DFT results

Task: estimate the r²SCAN+rVV10 and r²SCAN result for LaCuTeSe [P2_1/c].
Answer: ν of the strongest IR band 157 cm⁻¹, IIR of the strongest band 155 km/mol, total infrared intensity 912 km/mol and max. polar LO freq. 209 cm⁻¹

Q: What does r²SCAN give for IrGe [Pnma]?
A: The elastic compliance constant s11 at T = 0 K is 3.84 1/TPa, the elastic compliance constant s22 at T = 0 K is 11.6 1/TPa, the elastic compliance constant s33 at T = 0 K is 6.98 1/TPa, the elastic compliance constant s12 at T = 0 K is -2.90 1/TPa, the elastic compliance constant s13 at T = 0 K is -0.24 1/TPa and the elastic compliance constant s23 at T = 0 K is -5.22 1/TPa.